First-principles data

DFT (LDA) predicts that TaWN (P3m1) has a density of states N(E) averaged over approximately EF ± 0.2 eV of 0.558 states/eV per atom and an avg. Fermi velocity vF of 6.493 10⁵ m/s.
AM05 gives α-MgH2 (P42/mnm) (+1% uniaxial strain along [110], other dimensions held) a ΔE vs. the undeformed cell of 0.333 meV atom⁻¹ and a uniaxial stress (tension positive) of 1.032 GPa.
DFT-PBEsol predicts that K3NaH4 (Pm-3m) has a compression modulus of 16 GPa.
Experiment gives unstrained TaN (ε, hexagonal B35) a band gap of 0 eV (a metal, no gap). DFT-PBE gives theta-TaN (P-6m2) (+1.5% uniaxial strain along [1-100]) a calculated VBM–CBM gap of 0.00 eV.
Experiment gives unstrained Li (Im-3m) a resistivity of 8.5 μΩ cm (273 K, ideal part, residual resistivity excluded). Experiment gives unstrained Li (bcc, Im-3m) a resistivity of 8.55 μΩ cm (273 K). Experiment gives unstrained Li (phase not stated) an electron–phonon coupling constant of 0.25 (point-contact (transport-like) lambda, free-electron model, point-contact spectroscopy). DFT-r2SCAN gives hcp Li (P63/mmc) (-1.5% uniaxial strain along [0001]) a phonon-limited basal-plane resistivity at room temperature of 9.293 μΩ cm, a phonon-induced electrical resistivity in the c direction at room temperature of 9.045 μΩ cm, an electron-phonon mass enhancement parameter λ of 0.375 and an electron MFP at room temperature of 11.47 nm.
DFT-PBEsol gives VW2MoC4 (Pmm2) a θD^el of 684.2 K.
WC gives WC-type MoP a density of states N(E) averaged over approximately EF ± 0.2 eV of 0.387 states/eV per atom and an avg. Fermi velocity vF of 6.253 10⁵ m/s.
PET-MAD-S 1.6 (machine-learned potential) predicts that MgGeN2 (R3m) has a GH of 81.10 GPa, an aggregate Young's modulus Y (VRH) of 202.9 GPa, a single-crystal elastic constant C11 of 272.7 GPa, a single-crystal elastic constant C12 of 83.91 GPa, a single-crystal elastic constant C13 of 47.69 GPa and a single-crystal elastic constant C33 of 316.7 GPa.
DFT-PBE predicts that TiTaGe2 (P4mm) has a density of states N(E) averaged over approximately EF ± 0.2 eV of 0.608 states/eV per atom and an avg. Fermi velocity vF of 5.059 10⁵ m/s.
SCAN predicts that LiAsCl6 (R-3) has a calculated direct gap Eg,dir of 1.539 eV.
DFT-r2SCAN gives LaAuGe (P6_3mc) (biaxially strained by +1.5% in the (0001) plane) (remark: doubtful) a density of states N(E) averaged over approximately EF ± 0.2 eV of 0.115 states/eV per atom.
GW (G0W0@PBE) gives NiSi3P4 (I-42m) (+2% biaxial strain in the (001) plane) a calculated direct gap Eg,dir of 0.716 eV.